{"formula": "ordered CdS0.75Te0.25", "sg": "P-4m2", "xc": "PET-OMat-S (machine-learned potential)", "stiffness matrix element C44 [GPa]": 20.28, "polycrystalline Poisson's ratio ν (Hill average)": 0.351, "polycrystalline longitudinal sound velocity [km/s]": 3.742, "transverse wave speed cT in a polycrystalline solid [km/s]": 1.791, "Debye temperature from elastic constants [K]": 196.3}